DFT results

ωB97M-V//ωB97X-D3(BJ) gives gaseous NbCl5(NHMe2) (name: pentachloro(dimethylamine)niobium) a cation relaxation energy, E(relaxed) − E(at neutral geometry), for a cation in loosely bound fragments of -1.59 eV and an anion relaxation energy (E_relaxed − E_neutral geometry) of -0.37 eV.
ωB97M-V//ωB97X-D3(BJ) predicts that gaseous Mn(EtCp)(OH) (name: (ethylcyclopentadienyl)(hydroxo)manganese) (remark: spin-contaminated) has an E(cation, optimized) − E(cation, neutral geometry) of -0.34 eV and an anion relaxation energy (E_relaxed − E_neutral geometry) of -0.21 eV.
ωB97M-V//ωB97X-D3(BJ) gives gaseous BMe3(SMe2) (name: (dimethyl sulfide)trimethylboron) an E(cation, optimized) − E(cation, neutral geometry) of -0.95 eV.
ωB97M-V//ωB97X-D3(BJ) gives gaseous TaCl4(hfac) (name: tetrachloro(hexafluoroacetylacetonato)tantalum) an E(cation, optimized) − E(cation, neutral geometry) of -0.59 eV and an anion relaxation energy (E_relaxed − E_neutral geometry) of -0.54 eV.
ωB97M-V//ωB97X-D3(BJ) gives gaseous Ti(SiMe3)(OMe)3 (name: trimethoxo(trimethylsilyl)titanium) an energy of the optimised, rearranged cation relative to the vertically ionised molecule of -2.50 eV.
ωB97M-V//ωB97X-D3(BJ) predicts that gaseous Hf(OMe)4(NMe3) (name: tetramethoxo(trimethylamine)hafnium) has a cation relaxation energy, E(relaxed) − E(at neutral geometry), for a cation in loosely bound fragments of -1.42 eV.